grain-boundary diffusion of the Al self-interstitial atom in CsCl-type NiAl along the Σ3 (111) symmetric [1-10] tilt boundary by PBEsol (remark: not checked against measurements; the defect's lowest form includes an antisite, and might come apart) → energy of the defect at the boundary minus that of the same defect in bulk NiAl -4.08 eV